Task: estimate the r2SCAN result for Al2YLuO6 (Pm).
Answer: mean electron effective mass 0.40 m_e

Q: What does PBE+D3(BJ) give for WMo2ReS8 (P-6m2) (+3% uniaxial strain along [11-20])?
A: The volume is 17.5 Å³/atom.

Q: What does PBEsol give for PbCd2SeTe2 (Imm2)?
A: The computed smallest direct gap is 1.043 eV.

Task: estimate the PBEsol result for paratellurite (tellurium dioxide) (+1.5% biaxial strain in the (100) plane).
Answer: computed band gap 2.84 eV
Experimentally, unstrained TeO2 (α, P41212) has an optical gap of 3.75 eV.

Q: What does PBE+D3 give for Ba2PSbO6 (Fm-3m)?
A: The hole mass (harmonic mean over directions) is 0.968 m_e.

Q: What does PBE give for tin dioxide (Fd-3m) (at 1.5 GPa)?
A: The lattice constant a is 8.859 Å, the density is 2.880 g/cm³, the mean distance to the nearest neighbour is 1.918 Å and the mean distance from the Sn site to its 4 nearest neighbours is 1.918 Å.
Experimentally, SnO2 (rutile, P42/mnm) at ambient pressure has a density of 6.85 g/cm³.

Task: estimate the LDA result for a two-dimensional crystal of MoHfS4 (on the lattice of MoReS4).
Answer: work function 6.23 eV

Q: What does PET-MAD-S 1.6 (machine-learned potential) give for Al3Ga2P4As (R3m)?
A: The volume is 20.9 Å³/atom.

Task: estimate the CHGNet 0.3.0 (machine-learned potential) result for Nb6AsP5 (C2) (+1% uniaxial strain along [100]).
Answer: energy relative to the unstrained cell 0.550 meV/atom and uniaxial stress, positive in tension 1.030 GPa

Q: What does PBE+D3(BJ) give for In2Ga2AsSb3 (Pmm2)?
A: The computed band gap is 0.00 eV.

Q: What does PBE give for LiScF4 (R-3m) (+4.5% shear strain between [0001] and [1-100]) (remark: doubtful)?
A: The hole mass (harmonic mean over directions) is 2.310 m_e.

Task: estimate the LDA result for Ba2LuNbO6 (P4/mmm) (P4/mmm order with 33% unlike pairs).
Answer: energy relative to the Fm-3m order 98.35 meV/atom